Computed values

According to DFT (r2SCAN), Pd3Au2Cd (P4/nmm) has a Drude plasma frequency calculated with r2SCAN of 4.66 eV, a line resistivity at 8 nm linewidth and 300 K (square cross-section, r2SCAN) of 27.4 μΩ·cm, a Ziman resistivity ρe-ph at T = 77 K (r²SCAN) of 1.00 μΩ·cm, a Drude scattering time τ at room temperature of 44.4 fs, a phonon-limited (1/ρ)(dρ/dT) at room temperature from r2SCAN of 0.348 % per K and a r2SCAN electrical resistivity anisotropy ratio (max/min) of 1.05.
According to DFT (r2SCAN), Ag₃Li₄Se (Cmcm) has an enthalpy of formation of -0.6 eV atom⁻¹.
At the r2SCAN+rVV10 level, SnGa₃CdP₅ (P1) shows an enthalpy of formation of -0.4 eV atom⁻¹.
At the DFT (r2SCAN) level, ScGa3S6 (P31) shows a K0 of 33 GPa.
At the r2SCAN+rVV10 level, GaSi₂Se (P3̄m1) shows a magnetization M of 0.0 Bohr magnetons per atom.
At the DFT (r2SCAN) level, PtMgLa (P6̄2m) shows a V/N of 24 Å³ per atom.
According to r2SCAN with the coupling to phonons, HfTa3Nb4 (Im-3m) has a r2SCAN Sommerfeld coefficient of 67.81 mJ/(mol K²).
At the hybrid DFT (HSE06) level, Lu₃O₄F (C2/m) shows a computed band-gap energy of 5.8 eV.
At the DFT (PBEsol) level, Tc₂Yb (P6₃/mmc) shows a K0 of 178 GPa.
According to DFT (r2SCAN), α-Ti₄Bi₂O₁₁ has an enthalpy of formation of -2.8 eV atom⁻¹.
At the hybrid DFT (HSE06) level, CuAlS2 (I-42d) shows a V/N of 19 Å³ per atom.
At the r2SCAN+rVV10 level, NO2F (Aea2) shows a ρ_calc of 1.78 g cm⁻³, an energy relative to competing phases of 22 meV per atom and a cohesive energy of the solid of 3.35 eV atom⁻¹. Measurements on NO2F (solid) find a density of 1.92 g/cm³.